Calculated properties

We ran r2SCAN+rVV10 on a freestanding HfO$_{2}$ membrane with (001) faces and 3 cation layers, derived from the tetragonal P42/nmc polymorph (indexing cell: 3.6 × 3.6 × 5.2 Å, adsorbates: none, symmetry: constrained) (remark: not checked against measurements; keeps its phase only while its symmetry is held) and found that its mean bond length of O bound to 2 cations (at the surface) is 2.01 Å, its mean Bader charge of O bound to 2 cations (at the surface) is -1.26 e, its mean bond length of O bound to 4 cations (at the surface) is 2.24 Å and its mean Bader charge of O bound to 4 cations (at the surface) is -1.32 e.
When an O atom (bonded to 1 In, 1 Ga and 2 Zn; 3.74 Å from the defect) at an O vacancy (charge 0; the missing O was bonded to 1 In and 2 Zn; nearest metals In at 1.8 Å, Zn at 1.8 Å, Zn at 2.2 Å, Zn at 2.8 Å and In at 3.4 Å) in amorphous In-Ga-Zn oxide (In:Ga:Zn = 1:1:2) is calculated with HSE06 on r2SCAN geometries (remark: such values missed their lab check; a learned potential made the glass), the quadrupole coupling C_Q of ¹⁷O is -3.42 MHz.
When substitutional zinc neighboring substitutional nitrogen in diamond cubic elemental silicon (space group Fd$\bar{3}$m, No. 227) (charge 0, spin 1/2, about Cs symmetry, nucleus: Si with 4 Si at 2.35 to 2.36 Å, 3.84 Å from the atom with the most spin, mean of 2 alike) is calculated with HSE06, the net spin on the atom (in its Voronoi cell) is 0.017 electrons, the net s spin on the atom (in its PAW sphere) is 0.001 electrons and the net p spin on the atom (in its PAW sphere) is 0.007 electrons.
When rutile TiO$_{2}$ with 5 Ti replaced by Sn in a supercell of 8 formula units (single quasirandom supercell relaxed to zero stress, Imm2, referred to the ideal rutile cell with a ≤ b) is calculated with LDA (remark: the same calculation in r2SCAN+rVV10 missed its lab check; the cell is polar, so this may be a frozen ferroelectric's response; undoped rutile TiO2 comes out much too soft), the soft-mode frequency along a is 72 cm-1, the soft-mode frequency along b is 72 cm-1, the soft-mode frequency along c is 342 cm-1, the soft-mode share of the ionic permittivity along a is 0.47, the soft-mode share of the ionic permittivity along b is 0.47 and the soft-mode share of the ionic permittivity along c is 0.39.